transition-state theory on rev-vdW-DF2//r2SCAN+rVV10 (no better than guessing on published processes) predicts that the initial uptake of triethylaluminium after the inhibitor aniline (100 Pa; a layer with a one-molecule gap in each cell wherever it stays) on bare W(110) vs. amorphous Si3N4 (4.3 nm⁻² NH2, 4.3 nm⁻² NH) (at 10 Pa precursor) (remark: this method missed its lab check on sticking probabilities; first steps on ideal surfaces, not a film's selectivity; one patch of a glass that a learned potential made; the slab has a lower form; this approach missed its lab check on selectivity; uptake on W(110) may be too high) has a decadic logarithm of the uptake rate ratio r(W(110))/r(Si3N4) at 150 °C of 0.1, a decadic logarithm of the uptake rate ratio r(W(110))/r(Si3N4) at 250 °C of 0.9 and a decadic logarithm of the uptake rate ratio r(W(110))/r(Si3N4) at 350 °C of 1.8.